{"formula": "triclinic Zr₄N₃", "sg": "P1̄", "case": "P atom occupying a N lattice site (site 1 of 2), 1 in 12", "xc": "HSE06", "substitution energy [eV]": 2.34}
{"formula": "tetragonal GaPtZr₄", "sg": "I422", "case": "Ta atom occupying a Zr lattice site, 1 in 16", "xc": "PBEsol", "density of states within about 0.4 eV of the Fermi energy [states/eV per atom]": 1.042}